Computed values

Within LDA, CaLaZnNbO6 (P1) (remark: doubtful) is found to have a hole eff. mass (directional harmonic avg.) of 0.695 m₀.
Within r²SCAN, Cs6Au4BrCl (I4/mmm) is found to have a hole eff. mass (directional harmonic avg.) of 0.428 m₀, a highest phonon frequency at q = 0 for the cell used in the calculation of 103.7 1/cm and a mixing energy relative to Cs3Au2Br and Cs3Au2Cl in the P4/mmm structure of 1.954 meV per atom.
KNaLi2Be4Sb3P (Cm) was studied in GGA-PBEsol, where its hole eff. mass (directional harmonic avg.) equals 0.291 m₀, its G_Hill equals 23.25 GPa, its Young's modulus (Voigt–Reuss–Hill average) equals 57.36 GPa, its highest phonon frequency at q = 0 for the cell used in the calculation equals 556.1 1/cm, its isotropic Poisson ratio (VRH) equals 0.234 and its vL (polycrystal) equals 4.274 km s⁻¹.
Rb2LiAlCl6 (Fm-3m) was studied in WC (remark: doubtful), where its hole eff. mass (directional harmonic avg.) equals 1.358 m₀.
LiCu2VS3Se (Cm) was studied in HSEsol (remark: doubtful), where its hole eff. mass (directional harmonic avg.) equals 0.705 m₀.
HfZrTiS6 (P312) was studied in rVV10, where its hole eff. mass (directional harmonic avg.) equals 0.629 m₀, its G_Hill equals 25.49 GPa, its Young's modulus (Voigt–Reuss–Hill average) equals 63.22 GPa, its elastic modulus C11 equals 136.6 GPa and its elastic modulus C12 equals 29.52 GPa.
Within LDA, AgAlGeSe4 (I-4) is found to have a hole eff. mass (directional harmonic avg.) of 0.271 m₀.
Within GGA-PBEsol, Cu3VSSe3 (R3m) is found to have a hole eff. mass (directional harmonic avg.) of 0.536 m₀, a G_Hill of 25.04 GPa, a Young's modulus (Voigt–Reuss–Hill average) of 63.04 GPa, an elastic modulus C11 of 77.06 GPa and an elastic modulus C12 of 25.89 GPa.
SrMg5Bi4 (P-3m1) was studied in r²SCAN, where its hole eff. mass (directional harmonic avg.) equals 0.114 m₀, its G_Hill equals 18.08 GPa, its Young's modulus (Voigt–Reuss–Hill average) equals 46.98 GPa, its elastic modulus C11 equals 68.71 GPa and its elastic modulus C12 equals 31.96 GPa.
Within GGA-PBEsol, Na2InGaS4 (I-42m) is found to have a hole eff. mass (directional harmonic avg.) of 1.366 m₀, a G_Hill of 8.08 GPa, a Young's modulus (Voigt–Reuss–Hill average) of 22.78 GPa, an elastic modulus C11 of 48.97 GPa and an elastic modulus C12 of 44.89 GPa.
Sr2Cd2In6O12Te (Fmm2) was studied in GGA-PBEsol (remark: doubtful), where its hole eff. mass (directional harmonic avg.) equals 6.914 m₀.
Within vdW-DF3-opt2, K2NaSc3Se6 (Cm) (remark: doubtful) is found to have a hole eff. mass (directional harmonic avg.) of 0.450 m₀.
Within r²SCAN, PbNbNO2 (I4cm) is found to have a hole eff. mass (directional harmonic avg.) of 0.424 m₀ and a highest phonon frequency at q = 0 for the cell used in the calculation of 900.0 1/cm.
LiAlI4 (I-4) was studied in r²SCAN, where its hole eff. mass (directional harmonic avg.) equals 1.415 m₀.
Li3ClIBr (Cc) was studied in r²SCAN+SOC (remark: doubtful), where its hole eff. mass (directional harmonic avg.) equals 2.109 m₀.
Within SCAN+rVV10, TaNb2Te6H3 (Cm) (remark: doubtful) is found to have a hole eff. mass (directional harmonic avg.) of 0.423 m₀.
Within GGA-PBEsol, CaCu2Se2 (P-3m1) is found to have a hole eff. mass (directional harmonic avg.) of 0.226 m₀, an elastic modulus C11 of 125.7 GPa, an elastic modulus C12 of 51.46 GPa, an elastic modulus C13 of 45.48 GPa and an elastic modulus C33 of 122.4 GPa.
Within mTASK, RbAuSeS (Pmc21) (remark: doubtful) is found to have a hole eff. mass (directional harmonic avg.) of 3.819 m₀.
BeZn2S3 (P3m1) was studied in r²SCAN, where its hole eff. mass (directional harmonic avg.) equals 0.463 m₀.
RbHgInBr6 (P312) was studied in r²SCAN+D3(BJ)-ATM (remark: doubtful), where its hole eff. mass (directional harmonic avg.) equals 2.972 m₀.
Within GGA-PBEsol, Bi12SnO20 (I23) is found to have a hole eff. mass (directional harmonic avg.) of 0.834 m₀, a G_Hill of 33.89 GPa, a Young's modulus (Voigt–Reuss–Hill average) of 85.06 GPa, an elastic modulus C11 of 122.5 GPa and an elastic modulus C12 of 25.58 GPa.
CdHg2Zn3S6 (P3m1) was studied in TM, where its hole eff. mass (directional harmonic avg.) equals 0.290 m₀.
Within optB88-vdW, CaAl4As4Se (R3m) is found to have a hole eff. mass (directional harmonic avg.) of 0.305 m₀.
FrTlInCl3 (Cmmm) was studied in TASK, where its hole eff. mass (directional harmonic avg.) equals 0.885 m₀.